Calculated properties

compound; symmetry; theory; result
O9 P3 Zn1; Cc; DFT-r2SCAN; "mean atoms-in-molecules (AIM) basin volume for Zn 8.3 Å³; mean atoms-in-molecules (AIM) basin volume for P 2.9 Å³; mean atoms-in-molecules (AIM) basin volume for O 16.0 Å³"
Ru1 Tc3; P6_3/mmc; DFT-r2SCAN; "mean atoms-in-molecules (AIM) basin volume for Tc 13.8 Å³; mean atoms-in-molecules (AIM) basin volume for Ru 14.6 Å³"